Simulation summary

Pb3Se4 [C2/m] / PET-OMAD-S (machine-learned potential) / shear modulus (Hill average): 10.42 GPa / Young's modulus (Hill average): 27.96 GPa / Poisson's ratio (Hill average): 0.342 / longitudinal speed of sound in a polycrystal: 2.401 km/s / transverse speed of sound in a polycrystal: 1.177 km/s / elastic Debye temperature: 127.3 K
Ba2IrZnO6 [Fm-3m], +1% (001) biaxial strain / HSE06 hybrid DFT (remark: not the ground state) / volume: 13 Å³ per atom
LaAuS2 [C2/m] / DFT (PBEsol) / lowest optical phonon at the zone centre (negative if imaginary): 50.66 cm⁻¹ / mean electronic relative permittivity: 6.926 / long-wavelength refractive index (mean over directions): 2.632
Pb6SSe4Te [P3m1] / HSE06 hybrid DFT (remark: doubtful) / electron effective mass: 0.16 electron masses
Mn4HgSeTe4 [I-4] / HSE06 hybrid DFT (remark: not the ground state) / density: 5.254 g/cm³ / mean distance to the nearest neighbour: 2.689 Å / lattice constant a: 10.03 Å / lattice constant c: 6.346 Å / mean distance from the Mn site to its 4 nearest neighbours: 2.728 Å
Al4PAs2Sb [R3m] / DFT (PBEsol) / elastic constant C13: 36.78 GPa / elastic constant C33: 136.4 GPa / elastic constant C44: 32.35 GPa / Poisson's ratio (Hill average): 0.271 / Vickers hardness (empirical estimate): 5.629 GPa / longitudinal speed of sound in a polycrystal: 5.742 km/s
NiCu2Sn2 [P-6m2] / DFT-LDA / density of states within about 0.2 eV of the Fermi level: 0.279 states/eV per atom
RbIF2 [P6_3/mmc] / HSE06 hybrid DFT / volume: 30 Å³ per atom